First-principles data

MACE-MPA-0+D3(BJ) (machine-learned potential) run on Sc2InGaS6 in #164 finished: enthalpy of formation = -1.15 eV per atom
vdW-DF-C09 run on Si4GeSn3 in Cmm2, +0.8% biaxial strain in the (001) plane finished: D(E) averaged from about 0.2 eV below to about 0.2 eV above E_F = 0.028 states/eV per atom
GGA-PBEsol run on GaSn11 in #8, -1.6% biaxial strain in the (001) plane finished: first-shell Ga bond distance (max.) = 3.398 Å, ε_zz (z normal to the (001) plane) = 1.603 %
GFN1-xTB (tight binding) run on 15R-SiC, +2.4% biaxial strain in the (0001) plane finished: hole effective mass (harmonic mean over directions) = 0.759 m_e, energy relative to the unstrained structure = 19.08 meV atom⁻¹, average in-plane stress (tensile positive) = 10.83 GPa [measured: unstrained SiC (alpha, wurtzite, P63mc): hole mass 1 m_e (300 K)]